First-principles data

We ran r²SCAN on the (010) surface of Fe2Al3Si3 (P21/c) (nonmagnetic calculation) and found that its surface energy per unit area is 1.51 J/m^2.
We ran r²SCAN on the (10-1) surface of Mg2Si5N8 (Cc) (remark: may be polar) and found that its surface energy per unit area is 2.36 J/m^2.
When Ba3FeSbO7 (I4mm) is calculated with r2SCAN+U, the bulk modulus B is 102 GPa.
We ran derived from DFT (r2SCAN) on CuInSeS (I212121) and found that its starting DFT (r2SCAN) gap for G0W0 is 0.24 eV.
We ran r²SCAN on AgAsO2 (P21) and found that its E_f is -0.87 eV per atom.
When CdInAlSe4 (I-4) is calculated with r²SCAN, the crystal density is 4.83 g/cm^3, the E_hull (compound itself excluded from the hull) is -2 meV per atom and the E_coh per atom is 3.31 eV per atom.
We ran a photovoltaic cell's simulation (drift-diffusion, with HSE06's gap and AMSET on r2SCAN's bands) on SbAs3Te6 (P21/m) and found that its η_cell under solar irradiation is 0.92 %, its fill factor under solar illumination is 32 %, its short-circuit current per unit incident power under solar illumination is 526 mA/W and its open-circuit voltage under solar illumination is 0.05 V.
When MnPt4Cu3 (I4/mmm) is calculated with r²SCAN, the E_f is -0.33 eV per atom.
When the (100) surface of BaCu4S4 (I4/m) is calculated with r²SCAN, the surface energy per unit area is 0.48 J/m^2.
When Ba10Cu5O17 (P-1) is calculated with r²SCAN, the highest magnetic moment on any atom is 0.36 μB, the net magnetization is 0.00 T, the magnitude of the spin polarization at the Fermi level is 0.00 % and the min(E_non-FM) − EFM is -6 meV per magnetic atom.
We ran AFQMC on cohesion (with the RPA's size correction) on RbSnS3 (P-1) and found that its AFQMC cohesive energy is 3.487 eV per atom and its relative correlation contribution to the cohesive energy is 45 %.
When Fe5Ir3 (Cmmm) is calculated with r²SCAN, the mean atomic volume is 13.2 Å³/atom.
When CuNi3O4 (Cmmm) is calculated with G₀W₀@HSE06, the minimum direct quasiparticle gap within a single spin channel (G_0W_0, HSE06 starting point) is 3.81 eV, the splitting between majority- and minority-spin conduction band edges in HSE06-based G0W0 is 0.00 eV, the QP energy gap Eg from HSE06-based G0W0 is 3.60 eV and the exchange splitting of the valence band maximum from G0W0 on top of HSE06 is 0.00 eV.
We ran r²SCAN on MnCuGa (Imma) and found that its total magnetic moment per atom is 0.00 μB/atom.
When VNiAs (Pnma) is calculated with r²SCAN, the highest magnetic moment on any atom is 1.80 μB, the net magnetization is 0.00 T, the magnitude of the spin polarization at the Fermi level is 0.00 % and the min(E_non-FM) − EFM is -71 meV per magnetic atom.
When Sc3GeSe2 (Immm) is calculated with r²SCAN, the shear modulus μ is 57 GPa and the E is 140 GPa.
We ran r2SCAN+U on NiTiTeO6 (P42nm) and found that its bulk modulus B is 198 GPa.
We ran r2SCAN+rVV10 on the (001) surface of Rb2WS4 (Pnma) and found that its ionisation energy is 5.18 eV.
We ran r²SCAN on the (110) surface of ThAu2In (Fm-3m) and found that its surface energy per unit area is 1.04 J/m^2.
We ran HSE06, on r2SCAN's cells on Ca5Re2N6 (C2/c) and found that its rate of change of the HSE06 band gap with pressure is -4.1 meV per GPa and its HSE06 band gap volume deformation potential is 0.38 eV.
When Co2C (Pnnm) is calculated with r²SCAN, the E_f is 0.25 eV per atom. Experiment gives it a formation enthalpy of 16.72 kJ/mol (298 K).
We ran r²SCAN on Mn4C (Pm-3m) and found that its total magnetic moment per atom is 1.10 μB/atom.
When YNiSi3 (Cmmm) (nonmagnetic calculation) is calculated with r²SCAN, the crystal density is 4.74 g/cm^3, the E_coh per atom is 5.26 eV per atom and the density of states at the Fermi level is 0.246 per eV per atom.
We ran r²SCAN on 6H-Ba3CaRu2O9 and found that its highest magnetic moment on any atom is 1.41 μB, its net magnetization is 0.00 T and its min(E_non-FM) − EFM is -80 meV per magnetic atom.